Computed values

At the hybrid DFT (HSE06) level, SrCuF4 (I41/a, No. 88) shows a calculated bandgap energy of 5.2 eV.

At the BEEF-vdW level, Sc2CoGaGe (C2/m) (-4.5% uniaxial strain along [100]) shows a calculated bandgap energy of 0.0 eV.

At the DFT (PBEsol) level, V2Fe3Ni3 (Pmmm, No. 47) (remark: doubtful) shows a calculated bandgap energy of 0.0 eV.

According to DFT (PBEsol), GdPd2Si2 (I4/mmm, No. 139) has a calculated bandgap energy of 0.0 eV.

At the r2SCANh level, Ga6AsP5 (C222) shows a calculated bandgap energy of 2.2 eV.

At the HSE12s level, tungsten digermanide (I4/mmm, No. 139) (+2.4% biaxial strain parallel to (110), zero out-of-plane strain) shows a calculated bandgap energy of 0.0 eV.

At the BLYP level, barium iron tantalate (P4/mmm, No. 123) (-1.6% biaxial strain parallel to (001)) (remark: not the ground state) shows a calculated bandgap energy of 0.0 eV.

According to DFT (PBEsol), TaNiGa (P-62m, No. 189) (-2% biaxial strain parallel to (0001)) has a calculated bandgap energy of 0.0 eV.

According to PBEsol+DMFT, LiMnN (Pmn21) (on the lattice of LiFeN) has a calculated bandgap energy of 0.0 eV.

According to vdW-DF-cx, Hf2MoSe4Te2 (P-6m2, No. 187) (lattice parameters set to W2MoSe4Te2 values) has a calculated bandgap energy of 0.0 eV.

According to DFT (PBEsol), ordered InAs0.875Sb0.125 (R3, No. 146) (+1.5% uniaxial deformation along [11-20]) has a calculated bandgap energy of 0.0 eV.

According to DFT (LDA), CoFCl (P21/m, No. 11) (↑↓↑↓ spin order) has a calculated bandgap energy of 0.0 eV.

According to RS-DDH, Cs2InSb (P21/m, No. 11) (+0.5% uniaxial deformation along [010]) has a calculated bandgap energy of 0.9 eV.

According to HISS, C8H6N2O2Se4 (P-1, No. 2) (at 1.5 gigapascals) has a calculated bandgap energy of 1.3 eV.

At the hybrid DFT (HSE06) level, In3GaPAs3 (Cm, No. 8) (+2% biaxial strain parallel to (001)) shows a calculated bandgap energy of 0.4 eV.

At the hybrid DFT (HSE06) level, Zr4PtIn2Ga (P4mm, No. 99) shows a calculated bandgap energy of 0.0 eV.